Calculated properties

r2SCAN+rVV10 gives ScOs2As in Fm-3m a net magnetic moment μ of 0.00 μB/atom.
r²SCAN predicts that Mg2C3 (magnesium sesquicarbide) in Pnnm has a net magnetic moment μ of 0.00 μB/atom.
r2SCAN+rVV10 predicts that Cu3P (copper(I) phosphide) in P6_3cm has a net magnetic moment μ of 0.00 μB/atom.
r²SCAN predicts that Hf2TiN4 in C2/m has a net magnetic moment μ of 0.00 μB/atom.
HSE predicts that KFeO2 in R3 has a net magnetic moment μ of 0.00 μB/atom.
r²SCAN gives CaSc2Si2 in Cmmm a net magnetic moment μ of 0.00 μB/atom.
r²SCAN gives KCu2Ni2S3 in Pmm2 (remark: the magnetic order is undecided) a net magnetic moment μ of 0.30 μB/atom.
r²SCAN predicts that Sr2Y2O5 in Pbam has a net magnetic moment μ of 0.00 μB/atom.